Formula  Case  Theory  Remark  O K-edge NEXAFS onset shift referenced to the same atom without the defect [eV]  O K-edge XAS spectral centroid relative to that of the same atom in the absence of the defect [eV]
a-InGaZnO₄ (cooling rate 270 K/ps)  O atom (of a hydroxyl; neighbours Zn at 2.09 Å (which has 4 O), In at 2.18 Å (5 O), In at 2.23 Å (5 O); H at 1.027 Å; 1.03 Å from the defect) at interstitial H (charge +1; as a hydroxyl; nearest metals In at 2.4 Å, In at 2.6 Å, Zn at 2.8 Å, Zn at 2.8 Å and Ga at 2.8 Å)  r2SCAN with half a core hole  such values missed their lab check; a learned potential made the glass  1.86  1.28